According to r2SCAN+rVV10, a free-standing (001) film of 6 cation layers cut from monoclinic (P21/c) Hf0.5Zr0.5O2 (Hf and Zr in alternate planes, 2×1 cell, bare, doped with 1 Si for Hf per 53 Å² cell, dopants in the middle layers) (remark: not checked against measurements) has an average ECN of Si of 4.0, an average Si–ligand distance in the first coordination shell of 1.666 Å, a mean QTAIM charge of Si of 3.20 e and a mean per-bond change in bond vector at large distances from the dopants of 0.15 Å.